First-principles data

Compound, Case, Functional, Net spin on all the Li atoms [electrons], Net spin on all the Mg atoms [electrons], Net spin on all the O atoms [electrons]
MgO, "V(O)-Li(Mg) complex, charge: 0 e, electron spin: 1/2, point group: ~C4v", PBEsol on HSE06 geometries, 0.08, 0.68, 0.24